DFT results

r2SCAN on r2SCAN+rVV10 geometries gives a surface Mg atom (bonded to 5 O, and to N of the adsorbate; 0.1 Å above the adsorbate-free surface's top heavy atom; one of 3 alike) beside intact adsorbed Zr(NEtMe)4 on bare MgO(100) (coverage 0.71 per nm²) a Bader charge of Mg (ground state) of 1.68 e, a Bader charge of Mg (with the core hole, counting its charge) of 2.25 e and a range of the initial-state Mg 2p3/2 shifts over the like atoms (highest less lowest) of 0.12 eV.